crystal  space group  functional  bulk modulus [GPa]
tetragonal inverse spinel Mg$_2$SnO$_4$  -  r2SCAN  147
Y$_4$AsTeSe$_2$  P2/m  r2SCAN+rVV10  78
DyTl  Pm$\bar{3}$m  r2SCAN  62
Tb$_2$Al  Pnma  r2SCAN  56
Y$_4$BSeS$_2$  I$\bar{4}$m2  r2SCAN  88
Ir$_5$Ga$_6$  Immm  r2SCAN  207
Mn2FeGa  P4/mmm  r2SCAN  98
Ba$_8$In$_6$O$_{17}$  C2/m  r2SCAN  87
BaFeP  P4/nmm  r2SCAN+rVV10  32
Ba2Mg3Zn  R-3m  r2SCAN  24
Sc$_6$NiP$_2$  P$\bar{6}$2m  r2SCAN  92
Y$_8$CuSe$_4$S$_3$  R$\bar{3}$m  r2SCAN  80
AgSO$_4$  I$\bar{4}$  r2SCAN  30
CaPd$_2$In  Fm$\bar{3}$m  r2SCAN  92
La$_3$Ni$_4$Si$_2$  C2/m  r2SCAN  81
Tm$_2$MoO$_6$  C2/c  r2SCAN  139
Pd$_4$Pt$_4$Te  I4/mmm  r2SCAN  203
Sr$_2$Pt$_2$GaSn$_3$  Cm  r2SCAN  60
Zr2TaSi2  P4/mbm  r2SCAN  165
Sr$_4$LaO(BO$_3$)$_3$  Cm  r2SCAN  92
CaSn$_2$O$_5$  Cmcm  r2SCAN  143
Y6AuSe5  C2/m  r2SCAN  72
C5H4O3  P21/c  r2SCAN+rVV10  15
C14H11NO2  P-1  r2SCAN+rVV10  14
Sc$_5$Te$_2$  Cmcm  r2SCAN  70
MnRhPt$_6$  Fm$\bar{3}$m  r2SCAN  250
Hf$_2$FeNiBi$_2$  I$\bar{4}$2d  r2SCAN  131
C$_{24}$H$_{24}$CuN$_6$O$_8$S$_2$  P$\bar{1}$  r2SCAN+rVV10  28
Sr$_4$RhAg$_2$  C2/m  r2SCAN  27
LaZn2Ge2  P4/nmm  r2SCAN  79
ZnGa$_4$Al$_4$  I4/mmm  r2SCAN  74
Nb$_4$MoSe$_9$S  R3m  r2SCAN+rVV10  47